BaMgBiH (space group P3m1), (11-20) surface, 9.6 Å film; HISS; ionization potential (IP) 4.58 eV
monoclinic SnGe2SeTe2(010) surface (space group Cm), 8.4 Å film; LAK; ionization potential (IP) 4.43 eV
monoclinic TlLiCl4 (space group C2/m), two-dimensional crystal, 3 layers; HISS; ionization potential (IP) 9.41 eV
Ba2CdBi2 (space group Cmc21), (100) surface, 5.0 Å film; DFT-PBEsol; ionization potential (IP) 2.78 eV
monoclinic GeSi5(010) surface (space group P2/c), 10.9 Å film, hydrogen-capped; r2SCAN+rVV10 (remark: doubtful: the cell's symmetry or starting geometry may have kept it from a lower structure); ionization potential (IP) 5.08 eV
orthorhombic LaBaNO(100) surface (space group Pca2_1), 11.1 Å film; vdW-DF-cx; ionization potential (IP) 1.57 eV
trigonal Cd6Se5Te(10-10) surface (space group P31m), 6.5 Å film; N12; ionization potential (IP) 5.47 eV
monoclinic TaSnO3(100) surface (space group C2), 10.3 Å film; HSE12; ionization potential (IP) 6.10 eV